Calculated properties

γ′-GaSe (space group R-3m), 2D sheet, layer count 1 by r2SCAN+D3(BJ) => avg. NN distance rNN 2.444 angstrom, vertical distance between the top and bottom atoms 4.737 angstrom, cell parameter a 3.763 angstrom
cubic WCr3 (space group Fm-3m), (110) facet, 6.2 Å slab by PBEsol (remark: doubtful) => avg. NN distance rNN 2.469 angstrom, slab thickness d between the centres of the outermost atoms 4.132 angstrom, minimum interatomic distance 2.453 angstrom
tetragonal NpCuPO (space group P4/nmm), (100) facet, 3.7 Å slab by PBEsol => avg. NN distance rNN 2.214 angstrom, slab thickness d between the centres of the outermost atoms 2.251 angstrom, minimum interatomic distance 2.183 angstrom
orthorhombic InAuZrTe3 (space group Cmcm), (010) facet, 22.4 Å slab by r2SCAN => avg. NN distance rNN 2.873 angstrom, slab thickness d between the centres of the outermost atoms 21.78 angstrom, minimum interatomic distance 2.709 angstrom
monoclinic Sn5Se4 (space group P21/c), (010) facet, 8.5 Å slab by PBEsol => avg. NN distance rNN 2.681 angstrom, slab thickness d between the centres of the outermost atoms 7.054 angstrom, minimum interatomic distance 2.628 angstrom
monoclinic In5P3Sb2 (space group C2), (100) facet, 9.7 Å slab by r2SCAN => avg. NN distance rNN 2.617 angstrom, slab thickness d between the centres of the outermost atoms 9.402 angstrom, minimum interatomic distance 2.539 angstrom
2H-AlP, (11-20) facet, 7.7 Å slab by r2SCAN => avg. NN distance rNN 2.317 angstrom, slab thickness d between the centres of the outermost atoms 6.113 angstrom, minimum interatomic distance 2.292 angstrom
orthorhombic IrAlO4 (space group Cmmm), (100) facet, 6.2 Å slab by r2SCAN (remark: doubtful) => avg. NN distance rNN 1.842 angstrom
tetragonal Mo2Ni (space group I4/mcm), (101) facet, 9.2 Å slab by r2SCAN => avg. NN distance rNN 2.443 angstrom, slab thickness d between the centres of the outermost atoms 7.599 angstrom, minimum interatomic distance 2.392 angstrom
tetragonal Sr4Zn (space group I4/m), (101) facet, 11.2 Å slab by r2SCAN => avg. NN distance rNN 3.236 angstrom, slab thickness d between the centres of the outermost atoms 10.72 angstrom, minimum interatomic distance 3.185 angstrom
tetragonal CaYSe2F (space group P4/nmm), (100) facet, 4.0 Å slab by r2SCAN => avg. NN distance rNN 2.475 angstrom, slab thickness d between the centres of the outermost atoms 3.073 angstrom, minimum interatomic distance 2.211 angstrom
tetragonal Pt4Cu5 (space group I4/mmm), (100) facet, 3.9 Å slab by r2SCAN => avg. NN distance rNN 2.507 angstrom, slab thickness d between the centres of the outermost atoms 2.644 angstrom, minimum interatomic distance 2.407 angstrom
tetragonal Pb3Sn2S3Se2 (space group I4mm), (110) facet, 11.8 Å slab by HSE06 => avg. NN distance rNN 2.683 angstrom, slab thickness d between the centres of the outermost atoms 9.222 angstrom, minimum interatomic distance 2.558 angstrom
Sc2S3 (space group C2/c), (010) surface, 5.4 Å film by HSE06 => avg. NN distance rNN 2.439 angstrom, slab thickness d between the centres of the outermost atoms 3.573 angstrom, minimum interatomic distance 2.399 angstrom
monoclinic Ag2SiSe3 (space group P21/c), (010) facet, 3.4 Å slab by HSE06 => avg. NN distance rNN 2.330 angstrom, slab thickness d between the centres of the outermost atoms 1.855 angstrom, minimum interatomic distance 2.187 angstrom
tetragonal RuNiCuAl2 (space group I4mm), (100) facet, 8.9 Å slab by r2SCAN => avg. NN distance rNN 2.455 angstrom, slab thickness d between the centres of the outermost atoms 7.239 angstrom, minimum interatomic distance 2.391 angstrom